## InGaSSe, free-standing 2D crystal
PET-MAD-S 1.6 (machine-learned potential) results
mean 2D Young's modulus: 61.89 N/m

## HgMn5Se2Te4 (space group P3m1)
PBEsol results
net spin moment: 2.05 μB per atom

## TiSiC2 (space group P3m1)
PBEsol results
lattice constant a: 3.241 Å
cell parameter along the c axis: 5.057 Å
density: 3.609 g cm⁻³
⟨d_NN⟩: 1.913 Å
minimum distance from C to its nearest neighbors: 1.881 Å
longest C bond length in the first coordination shell: 2.109 Å

## NaLaTi2O6 (space group P4/mmm)
LDA results
remark: doubtful
m_h* (harmonic average over directions): 1.204 m_e

## In2SeS (space group R3m), +1.5% biaxial strain in the (0001) plane
GW (G₀W₀@PBE) results
theoretical E_g (direct): 0.750 eV

## Li6SnWS8 (space group P-42m)
PET-MAD-S 1.6 (machine-learned potential) results
heat of formation: -1.02 eV per atom

## SrZrO3 (space group Pm-3m), under an applied pressure of 12 GPa
SevenNet-l3i5 (machine-learned potential) results
shear modulus (VRH average): 96.45 GPa
VRH Young's modulus: 249.2 GPa
elastic constant C11: 406.1 GPa
elastic constant C12: 96.48 GPa
elastic constant C44: 69.59 GPa
VRH Poisson's ratio: 0.292
measured: SrZrO3 (Pnma) at ambient pressure: Poisson's ratio 0.25; SrZrO3 (perovskite, Pnma) at ambient pressure: Young's modulus 170 GPa

## argutite (GeO2), -2% (001) biaxial strain
SevenNet-0 (machine-learned potential) results
energy relative to the unstrained structure: 7.462 meV per atom
average of the two in-plane principal stresses (tension taken as positive): -6.343 GPa

## Sr2MgWO6 (space group I4/m)
PBE results
lattice constant a: 5.627 Å
cell parameter along the c axis: 8.052 Å
density: 6.245 g cm⁻³
⟨d_NN⟩: 2.092 Å
minimum distance from W to its nearest neighbors: 1.939 Å
longest W bond length in the first coordination shell: 1.942 Å
measured: a = 5.588 Å (tetragonal perovskite, 298 K)

## PbSiAs2 (space group R3m)
LDA results
heat of formation: 0.12 eV per atom

## ReSSe (space group R3m)
optB88-vdW results
remark: without LO-TO splitting
highest Γ-point phonon frequency: 352 cm-1

## Eu3SrF4Br4 (space group P4mm)
PBE+U results
net spin moment: 1.75 μB per atom

## Sr2RhO4 (space group I4/mmm)
PBE results
volume: 14.0 Å3/atom

## MoNbS4 (space group P-6m2)
LDA results
density of electronic states g(E) within roughly 0.2 eV on either side of the Fermi level: 0.423 states/eV per atom

## In6PtGe2O9 (space group Fm-3m), +1.5% biaxial strain in the (001) plane
HSE06@PBE results
theoretical band-gap energy: 2.15 eV

## SnMoSe4 (space group P2/m)
LDA results
density of electronic states g(E) within roughly 0.2 eV on either side of the Fermi level: 0.550 states/eV per atom